Calculated properties

Calculations on Hf4GaC2P (P-6m2, no. 187) with r²SCAN yield a ħω_p (intraband, unscreened) of 4.02 eV, a lowest of the three principal unscreened plasma energies of 1.53 eV, a lowest plasmon energy of 19.56 eV, a solar-weighted absorptance of an optically thick sample of 50 %, a visible transmittance T_vis at a film thickness of 10 nm of 32 % and a spectral width of the hyperbolic regime of 0.00 eV. With r²SCAN, we obtain for Mg4HfIn5 (P4/mmm, no. 123) a ħω_p (intraband, unscreened) of 6.09 eV, a lowest of the three principal unscreened plasma energies of 4.78 eV, a lowest plasmon energy of 12.20 eV, a −ε_1/ε_2 at 633 nm of 0.76, a solar-weighted absorptance of an optically thick sample of 24 % and a visible transmittance T_vis at a film thickness of 10 nm of 16 %. With r2SCAN+rVV10, we obtain for Y5Te5Se2 (C2/m, no. 12) a ħω_p (intraband, unscreened) of 1.87 eV, a lowest of the three principal unscreened plasma energies of 0.96 eV, a lowest plasmon energy of 16.01 eV, a solar-weighted absorptance of an optically thick sample of 73 %, a visible transmittance T_vis at a film thickness of 10 nm of 71 % and a spectral width of the hyperbolic regime of 0.40 eV. Calculations on SrRhPt (Imma, no. 74) with r²SCAN yield a ħω_p (intraband, unscreened) of 4.37 eV, a lowest of the three principal unscreened plasma energies of 4.21 eV, a lowest plasmon energy of 22.10 eV, a −ε_1/ε_2 at 633 nm of 0.54, a solar-weighted absorptance of an optically thick sample of 36 % and a visible transmittance T_vis at a film thickness of 10 nm of 27 %. With r²SCAN, we obtain for Y4Ga2Si5 (P2/m, no. 10) a ħω_p (intraband, unscreened) of 3.78 eV, a lowest of the three principal unscreened plasma energies of 3.30 eV, a lowest plasmon energy of 15.10 eV, a solar-weighted absorptance of an optically thick sample of 45 %, a visible transmittance T_vis at a film thickness of 10 nm of 20 % and a spectral width of the hyperbolic regime of 0.00 eV. Calculations on La2NiGa7 (P4mm) with r²SCAN yield a ħω_p (intraband, unscreened) of 3.29 eV, a lowest of the three principal unscreened plasma energies of 2.25 eV, a lowest plasmon energy of 13.65 eV, a −ε_1/ε_2 at 633 nm of 0.09, a solar-weighted absorptance of an optically thick sample of 37 % and a visible transmittance T_vis at a film thickness of 10 nm of 18 %. Calculations on NbMnSi (P4/nmm, no. 129) with r²SCAN yield a ħω_p (intraband, unscreened) of 3.75 eV, a lowest of the three principal unscreened plasma energies of 3.67 eV, a lowest plasmon energy of 19.99 eV, a solar-weighted absorptance of an optically thick sample of 43 %, a visible transmittance T_vis at a film thickness of 10 nm of 21 % and a spectral width of the hyperbolic regime of 0.00 eV. With r²SCAN, we obtain for BaAu6Si (R-3m, no. 166) a ħω_p (intraband, unscreened) of 4.81 eV, a lowest of the three principal unscreened plasma energies of 3.85 eV, a solar-weighted absorptance of an optically thick sample of 41 %, a visible transmittance T_vis at a film thickness of 10 nm of 21 %, a spectral width of the hyperbolic regime of 0.00 eV and a mean imaginary dielectric constant ε₂ due to interband transitions at wavelengths of 800 to 2500 nm of 24. Calculations on Ca2MgIn3 (Fmmm, no. 69) with r²SCAN yield a ħω_p (intraband, unscreened) of 3.72 eV, a lowest of the three principal unscreened plasma energies of 2.99 eV, a lowest plasmon energy of 11.31 eV, a −ε_1/ε_2 at 633 nm of 0.42, a solar-weighted absorptance of an optically thick sample of 36 % and a visible transmittance T_vis at a film thickness of 10 nm of 25 %. Calculations on YIrGe (Pnma, no. 62) with r²SCAN yield a ħω_p (intraband, unscreened) of 2.65 eV, a lowest of the three principal unscreened plasma energies of 2.14 eV, a lowest plasmon energy of 17.30 eV, a solar-weighted absorptance of an optically thick sample of 53 %, a visible transmittance T_vis at a film thickness of 10 nm of 30 % and a spectral width of the hyperbolic regime of 0.00 eV. With r²SCAN, we obtain for LaRu4Ge6 (I-42m, no. 121) a ħω_p (intraband, unscreened) of 1.84 eV, a lowest plasmon energy of 17.54 eV, a solar-weighted absorptance of an optically thick sample of 53 %, a visible transmittance T_vis at a film thickness of 10 nm of 22 %, a spectral width of the hyperbolic regime of 0.00 eV and a mean imaginary dielectric constant ε₂ due to interband transitions at wavelengths of 800 to 2500 nm of 18. Calculations on Th5GeSb4 (I4/m, no. 87) with r2SCAN+rVV10 yield a ħω_p (intraband, unscreened) of 4.04 eV, a lowest of the three principal unscreened plasma energies of 3.90 eV, a lowest plasmon energy of 1.22 eV, a width of the transparent region above the plasmon frequency of 0.00 eV, a solar-weighted absorptance of an optically thick sample of 57 % and a visible transmittance T_vis at a film thickness of 10 nm of 41 %. Calculations on BaRhSi3 (I4mm, no. 107) with r²SCAN yield a ħω_p (intraband, unscreened) of 4.08 eV, a lowest plasmon energy of 14.63 eV, a −ε_1/ε_2 at 633 nm of 0.59, a solar-weighted absorptance of an optically thick sample of 40 %, a visible transmittance T_vis at a film thickness of 10 nm of 38 % and a spectral width of the hyperbolic regime of 0.00 eV. Calculations on TaCoZn2 (P4mm, no. 99) with r²SCAN yield a ħω_p (intraband, unscreened) of 4.59 eV, a lowest of the three principal unscreened plasma energies of 3.99 eV, a lowest plasmon energy of 16.04 eV, a solar-weighted absorptance of an optically thick sample of 44 %, a visible transmittance T_vis at a film thickness of 10 nm of 26 % and a spectral width of the hyperbolic regime of 0.00 eV. With r²SCAN, we obtain for La2Ni2Ga3 (C2/m, no. 12) a ħω_p (intraband, unscreened) of 3.76 eV, a lowest of the three principal unscreened plasma energies of 3.17 eV, a lowest plasmon energy of 13.10 eV, a −ε_1/ε_2 at 633 nm of 0.06, a solar-weighted absorptance of an optically thick sample of 40 % and a visible transmittance T_vis at a film thickness of 10 nm of 24 %. With r²SCAN, we obtain for Pd2Pt3Sn2 (C2/m, no. 12) a ħω_p (intraband, unscreened) of 5.48 eV, a lowest of the three principal unscreened plasma energies of 4.66 eV, a −ε_1/ε_2 at 633 nm of 0.25, a solar-weighted absorptance of an optically thick sample of 37 %, a visible transmittance T_vis at a film thickness of 10 nm of 25 % and a spectral width of the hyperbolic regime of 0.00 eV. Calculations on La5AuIn2 (Pbam, no. 55) with r²SCAN yield a ħω_p (intraband, unscreened) of 1.87 eV, a lowest of the three principal unscreened plasma energies of 1.70 eV, a lowest plasmon energy of 11.31 eV, a −ε_1/ε_2 at 633 nm of 0.36, a solar-weighted absorptance of an optically thick sample of 39 % and a visible transmittance T_vis at a film thickness of 10 nm of 28 %. Calculations on Zr3NiRh2 (Cmmm) with r²SCAN yield a ħω_p (intraband, unscreened) of 5.48 eV, a lowest of the three principal unscreened plasma energies of 4.97 eV, a lowest plasmon energy of 11.68 eV, a −ε_1/ε_2 at 633 nm of 0.30, a solar-weighted absorptance of an optically thick sample of 39 % and a visible transmittance T_vis at a film thickness of 10 nm of 40 %. Calculations on Y2RuPt3Si4 (P-4m2, no. 115) with r²SCAN yield a ħω_p (intraband, unscreened) of 3.99 eV, a lowest of the three principal unscreened plasma energies of 2.14 eV, a lowest plasmon energy of 18.74 eV, a solar-weighted absorptance of an optically thick sample of 47 %, a visible transmittance T_vis at a film thickness of 10 nm of 29 % and a spectral width of the hyperbolic regime of 0.00 eV. With r²SCAN, we obtain for ordered BaZn2Ge0.5Si1.5 (P-4m2, no. 115) a ħω_p (intraband, unscreened) of 4.66 eV, a lowest of the three principal unscreened plasma energies of 1.87 eV, a lowest plasmon energy of 12.48 eV, a solar-weighted absorptance of an optically thick sample of 45 %, a visible transmittance T_vis at a film thickness of 10 nm of 21 % and a spectral width of the hyperbolic regime of 0.37 eV. Calculations on Fe6Ge2C (P4/mmm, no. 123) with r²SCAN yield a ħω_p (intraband, unscreened) of 2.85 eV, a lowest of the three principal unscreened plasma energies of 2.03 eV, a lowest plasmon energy of 18.20 eV, a −ε_1/ε_2 at 633 nm of 0.00, a solar-weighted absorptance of an optically thick sample of 45 % and a visible transmittance T_vis at a film thickness of 10 nm of 24 %. Calculations on Ca4PdN (C2/c, no. 15) with r²SCAN yield a ħω_p (intraband, unscreened) of 2.45 eV, a lowest of the three principal unscreened plasma energies of 1.58 eV, a lowest plasmon energy of 10.00 eV, a −ε_1/ε_2 at 633 nm of 0.34, a solar-weighted absorptance of an optically thick sample of 52 % and a visible transmittance T_vis at a film thickness of 10 nm of 60 %. With r²SCAN, we obtain for Y6NS5 (C2/m, no. 12) a ħω_p (intraband, unscreened) of 4.25 eV, a lowest of the three principal unscreened plasma energies of 3.64 eV, a lowest plasmon energy of 2.71 eV, a width of the transparent region above the plasmon frequency of 0.00 eV, a −ε_1/ε_2 at 633 nm of 1.8 and a solar-weighted absorptance of an optically thick sample of 35 %. With r²SCAN, we obtain for Pd4AgTe (P21/m, no. 11) a ħω_p (intraband, unscreened) of 3.66 eV, a lowest of the three principal unscreened plasma energies of 3.08 eV, a −ε_1/ε_2 at 633 nm of 0.32, a solar-weighted absorptance of an optically thick sample of 39 %, a visible transmittance T_vis at a film thickness of 10 nm of 28 % and a spectral width of the hyperbolic regime of 0.00 eV. With r²SCAN, we obtain for Fe4NiRh5 (P4/mmm, no. 123) a ħω_p (intraband, unscreened) of 5.04 eV, a lowest of the three principal unscreened plasma energies of 4.67 eV, a solar-weighted absorptance of an optically thick sample of 39 %, a visible transmittance T_vis at a film thickness of 10 nm of 15 %, a spectral width of the hyperbolic regime of 0.00 eV and a mean imaginary dielectric constant ε₂ due to interband transitions at wavelengths of 800 to 2500 nm of 32. With r²SCAN, we obtain for SrLa2Pt (R-3m, no. 166) a ħω_p (intraband, unscreened) of 2.45 eV, a lowest of the three principal unscreened plasma energies of 2.39 eV, a lowest plasmon energy of 10.21 eV, a −ε_1/ε_2 at 633 nm of 0.65, a solar-weighted absorptance of an optically thick sample of 40 % and a visible transmittance T_vis at a film thickness of 10 nm of 45 %. Calculations on IrAuSb4 (P21/c) with r²SCAN yield a ħω_p (intraband, unscreened) of 2.04 eV, a lowest of the three principal unscreened plasma energies of 1.80 eV, a lowest plasmon energy of 16.76 eV, a solar-weighted absorptance of an optically thick sample of 44 %, a visible transmittance T_vis at a film thickness of 10 nm of 15 % and a spectral width of the hyperbolic regime of 0.00 eV. Calculations on Sc8As3PSe4 (R-3m, no. 166) with r²SCAN yield a ħω_p (intraband, unscreened) of 4.27 eV, a lowest of the three principal unscreened plasma energies of 3.71 eV, a lowest plasmon energy of 1.43 eV, a width of the transparent region above the plasmon frequency of 0.00 eV, a solar-weighted absorptance of an optically thick sample of 60 % and a visible transmittance T_vis at a film thickness of 10 nm of 53 %. With r²SCAN, we obtain for LaNi3Zn2 (P6/mmm, no. 191) a ħω_p (intraband, unscreened) of 4.45 eV, a lowest of the three principal unscreened plasma energies of 3.39 eV, a lowest plasmon energy of 12.03 eV, a −ε_1/ε_2 at 633 nm of 0.45, a solar-weighted absorptance of an optically thick sample of 37 % and a visible transmittance T_vis at a film thickness of 10 nm of 33 %. Calculations on TaNi7P2 (I4/mmm, no. 139) with r²SCAN yield a ħω_p (intraband, unscreened) of 3.41 eV, a lowest of the three principal unscreened plasma energies of 2.31 eV, a lowest plasmon energy of 20.03 eV, a −ε_1/ε_2 at 633 nm of 0.19, a solar-weighted absorptance of an optically thick sample of 41 % and a visible transmittance T_vis at a film thickness of 10 nm of 22 %. With r²SCAN, we obtain for ordered TiPtCuIn0.5Al0.5 (P-4m2, no. 115) a ħω_p (intraband, unscreened) of 2.25 eV, a lowest of the three principal unscreened plasma energies of 1.98 eV, a lowest plasmon energy of 14.35 eV, a solar-weighted absorptance of an optically thick sample of 48 %, a visible transmittance T_vis at a film thickness of 10 nm of 28 % and a spectral width of the hyperbolic regime of 0.00 eV. Calculations on SrSn (Cmcm, no. 63) with r²SCAN yield a ħω_p (intraband, unscreened) of 2.53 eV, a lowest of the three principal unscreened plasma energies of 1.72 eV, a lowest plasmon energy of 11.27 eV, a solar-weighted absorptance of an optically thick sample of 60 %, a visible transmittance T_vis at a film thickness of 10 nm of 26 % and a spectral width of the hyperbolic regime of 0.00 eV.